| Formula | Symmetry | Case | Theory | Remark | Result |
|---|---|---|---|---|---|
| MgCdZn2S4 | #6 | - | PBE | - | lowest optical-branch frequency at the BZ center (negative for an imaginary mode) 56.75 cm⁻¹ |
| MoSiC2 | P63mc | -1% biaxial strain in the (0001) plane | MACE-MPA-0 (machine-learned potential) | - | lowest optical-branch frequency at the BZ center (negative for an imaginary mode) 80.36 cm⁻¹ |
| silver indium ditelluride | #115 | - | PET-OMat-S (machine-learned potential) | - | lowest optical-branch frequency at the BZ center (negative for an imaginary mode) 31.71 cm⁻¹ |
| HfZrGeSiO8 | #2 | - | PET-MAD-S 1.6 (machine-learned potential) | - | lowest optical-branch frequency at the BZ center (negative for an imaginary mode) 80.72 cm⁻¹ |
| CdZn2O3 | P63mc | +2.4% uniaxial strain along [0001] | r2SCAN | - | lowest optical-branch frequency at the BZ center (negative for an imaginary mode) 29.74 cm⁻¹ |
| Fe2Co3PtNi6 | #6 | - | SevenNet-0 (machine-learned potential) | - | lowest optical-branch frequency at the BZ center (negative for an imaginary mode) 65.42 cm⁻¹ |
| MgIn | P4/mmm | -2% biaxial strain in the (110) plane | PET-OMat-S (machine-learned potential) | doubtful: it relaxed to a cell whose proportions differ from the given one's by over 8% | lowest optical-branch frequency at the BZ center (negative for an imaginary mode) 136.6 cm⁻¹ |
| InYAl2N4 | #25 | - | PET-OMAD-S (machine-learned potential) | - | lowest optical-branch frequency at the BZ center (negative for an imaginary mode) -318.9 cm⁻¹ |
| Pb3SnTi2O9 | #123 | - | MACE-MPA-0 (machine-learned potential) | - | lowest optical-branch frequency at the BZ center (negative for an imaginary mode) -180.5 cm⁻¹ |
| MgZnO2 | #160 | -1.2% uniaxial strain parallel to [11-20] | PBE | - | lowest optical-branch frequency at the BZ center (negative for an imaginary mode) 115.9 cm⁻¹; mean high-frequency relative permittivity 3.821 |
| Ga2AlNAs2 | I-4m2 | - | PET-OMAD-S (machine-learned potential) | - | lowest optical-branch frequency at the BZ center (negative for an imaginary mode) 72.88 cm⁻¹ |
| C11b Hf2Cu | - | ε_biax = -1.6% in the (001) plane | SevenNet-l3i5 (machine-learned potential) | - | lowest optical-branch frequency at the BZ center (negative for an imaginary mode) 97.75 cm⁻¹ |
| RbAgF3 | Pm-3m | - | SevenNet-0 (machine-learned potential) | - | lowest optical-branch frequency at the BZ center (negative for an imaginary mode) 66.54 cm⁻¹ |
| SiGe | #40 | +0.8% uniaxial strain parallel to [100] | LDA | - | lowest optical-branch frequency at the BZ center (negative for an imaginary mode) 72.61 cm⁻¹ |
| HfZrN2 | #123 | +2% uniaxial strain parallel to [100] | SevenNet-0 (machine-learned potential) | - | lowest optical-branch frequency at the BZ center (negative for an imaginary mode) 40.21 cm⁻¹ |
| Cs2YAgF6 | #225 | +4.5% biaxial strain in (110), no Poisson relaxation | r2SCAN | - | lowest optical-branch frequency at the BZ center (negative for an imaginary mode) 35.65 cm⁻¹; mean high-frequency relative permittivity 2.293; direction-averaged n(0) 1.514 |